DFT results

compound & case & functional & remark & net atomic charge of La at its resting site from Bader analysis [e] & volume assigned to lanthanum at rest by Bader partitioning of the charge density [Å^3] & magnetic moment of La at its equilibrium site [Bohr magnetons] & minimum interatomic distance to La at its resting site [Å] \\
\hline
interstitial La in amorphous Ru$_{46}$W$_{28}$N$_{26}$ & largest-void insertion with ionic relaxation, mean of the per-site values & r2SCAN & a learned potential made the glass & 1.67 & 17.8 & 0 & 2.44 \\